Calculated properties

Compound; Case; Theory; Remark; ⁶⁷Zn C_Q [MHz]; EFG asymmetry parameter η
a-InGaZnO₄ (cooling rate 3 K/ps); "Zn atom (bonded to 4 O; 3.36 Å from the defect) at an O vacancy holding one H (charge +1; as H on metal; the missing O was bonded to 2 In and 1 Zn; nearest metals Zn at 1.8 Å, In at 2.1 Å, In at 2.1 Å, Ga at 3.3 Å and Zn at 3.5 Å)"; r²SCAN; "such values missed their lab check; a learned potential made the glass"; -26.0; 0.49